First-principles data

glassy Ga2O3, reaction Ga-O + H2 → Ga-H + H-O of one molecule with one Ga-O bond, at one 1.92 Å bond picked as typical, with the attacked Ga bonded to 5 O, and the leaving O to 3 Ga at angles of 113° and 115° to the bond, in the product
functional: r²SCAN+rVV10
remark: a learned potential made the glass; other bonds change too; reducing the cations instead may be far more favourable
Bader charge of the attacked Ga: 1.81 e
Bader charge of the leaving O: -1.29 e
Bader charge of the molecule's attacking H: -0.44 e
Bader charge of the transferred H: 0.65 e

amorphous InGaZnO4, reaction Ga-O + NH3 → Ga-NH2 + H-O of one molecule with one Ga-O bond, at one 1.84 Å bond picked as typical, with the attacked Ga bonded to 4 O, and the leaving O to 2 Ga and 1 Zn at angles of 111° and 113° to the bond, at the transition state
functional: r²SCAN+rVV10
remark: a learned potential made the glass; other bonds change too; the attacked bond doesn't fully break
Bader charge of the attacked Ga: 1.89 e
Bader charge of the leaving O: -1.31 e
Bader charge of the molecule's N: -1.40 e
Bader charge of the transferred H: 0.60 e